DFT (PBEsol) predicts that a (001) slab of triclinic MoNb2Ti4 (P-1) (6.0 Å film) has an electronic DOS in a window of about ±0.2 eV centered on the Fermi energy of 1.259 states/eV per atom. HSE06+D3(BJ) gives a freestanding sheet of monoclinic TiSbSe4 (C2/m) (3 layers) an electronic DOS in a window of about ±0.2 eV centered on the Fermi energy of 0.281 states/eV per atom. DFT-LDA gives a film, in (001) orientation, of SnTiZr (about 8 Å thick (on the ordered crystal's own axes)) an electronic DOS in a window of about ±0.2 eV centered on the Fermi energy of 1.458 states/eV per atom and a maximum local spin moment of 0.000 μ_B. HSE06 hybrid DFT predicts that the (100) surface of YTi2Al4 (I4/mmm) (6.8 Å film) has an electronic DOS in a window of about ±0.2 eV centered on the Fermi energy of 0.745 states/eV per atom. r2SCAN meta-GGA gives a (111) slab of cubic Rh3W (Pm-3m) (11.0 Å film) an electronic DOS in a window of about ±0.2 eV centered on the Fermi energy of 0.717 states/eV per atom. HISS predicts that a freestanding sheet of orthorhombic MoNbSe3Te (Pmn2_1) (1 layer) has an electronic DOS in a window of about ±0.2 eV centered on the Fermi energy of 0.442 states/eV per atom. BLYP gives a film, in (010) orientation, of Ni3Pt3Co (about 7 Å thick (on the ordered crystal's own axes), with Ru for the outermost Pt) an electronic DOS in a window of about ±0.2 eV centered on the Fermi energy of 1.434 states/eV per atom, a spin polarisation of the electronic states near the Fermi level of -52.15 % and a maximum local spin moment of 1.929 μ_B. r2SCAN meta-GGA gives a (001) slab of monoclinic Zn2Sr5 (C2/c) (8.1 Å film) an electronic DOS in a window of about ±0.2 eV centered on the Fermi energy of 1.032 states/eV per atom. r2SCAN+D3(BJ)-ATM gives orthorhombic ScYGe2 (Pmc2_1) an electronic DOS in a window of about ±0.2 eV centered on the Fermi energy of 0.432 states/eV per atom. BEEF-vdW gives a (110) slab of tetragonal AlIn2Zr3 (P4/mmm) (8.7 Å film) an electronic DOS in a window of about ±0.2 eV centered on the Fermi energy of 1.038 states/eV per atom. GAM predicts that a (101) slab of tetragonal Ru2WTa3 (P4/mmm) (6.0 Å film) has an electronic DOS in a window of about ±0.2 eV centered on the Fermi energy of 1.138 states/eV per atom. WC gives tetragonal Hf3Mg5 (P4/mmm) an electronic DOS in a window of about ±0.2 eV centered on the Fermi energy of 0.661 states/eV per atom. r2SCAN meta-GGA predicts that a (11-20) slab of hexagonal Sn3TiSr (P6_3/mmc) (6.9 Å film) has an electronic DOS in a window of about ±0.2 eV centered on the Fermi energy of 0.827 states/eV per atom. DFT-LDA predicts that the (10-10) surface of Ti3Ni3Ge2Si (P-62m) (10.7 Å film) has an electronic DOS in a window of about ±0.2 eV centered on the Fermi energy of 0.877 states/eV per atom. DFT (PBEsol) predicts that a (111) slab of cubic Zn2Ni6C (Fm-3m) (8.3 Å film) (remark: doubtful) has an electronic DOS in a window of about ±0.2 eV centered on the Fermi energy of 0.697 states/eV per atom. HSE06 hybrid DFT gives rhombohedral Cu2NiLa (R3m) an electronic DOS in a window of about ±0.2 eV centered on the Fermi energy of 0.427 states/eV per atom and an average Fermi velocity of 4.523 10⁵ m/s. HSEsol gives a (100) slab of orthorhombic PdV4 (Fmmm) (7.7 Å film) an electronic DOS in a window of about ±0.2 eV centered on the Fermi energy of 0.746 states/eV per atom. mBEEF predicts that Mg4HfAg5 (P4/mmm) has an electronic DOS in a window of about ±0.2 eV centered on the Fermi energy of 0.439 states/eV per atom. r2SCAN meta-GGA predicts that a (110) slab of tetragonal CuPdV3 (I4mm) (4.2 Å film) has an electronic DOS in a window of about ±0.2 eV centered on the Fermi energy of 0.998 states/eV per atom. r2SCAN+rVV10 gives a (11-20) slab of rhombohedral NiPt2Si4 (R-3m) (9.4 Å film) an electronic DOS in a window of about ±0.2 eV centered on the Fermi energy of 0.399 states/eV per atom. r2SCAN meta-GGA predicts that a (001) film of HfTi2Sb (about 8 Å thick (on the ordered crystal's own axes), with Ta for the outermost Ti) has an electronic DOS in a window of about ±0.2 eV centered on the Fermi energy of 0.896 states/eV per atom. r2SCAN meta-GGA predicts that a (001) slab of orthorhombic ZnIr6Ti5 (Immm) (18.5 Å film) has an electronic DOS in a window of about ±0.2 eV centered on the Fermi energy of 0.727 states/eV per atom. r2SCAN meta-GGA gives a (100) slab of orthorhombic Ni2La3Ge2 (Immm) (6.4 Å film) an electronic DOS in a window of about ±0.2 eV centered on the Fermi energy of 0.808 states/eV per atom. r2SCAN+SOC gives a (010) slab of orthorhombic Sn2GaAu2 (Cmc2_1) (6.5 Å film) an electronic DOS in a window of about ±0.2 eV centered on the Fermi energy of 0.258 states/eV per atom.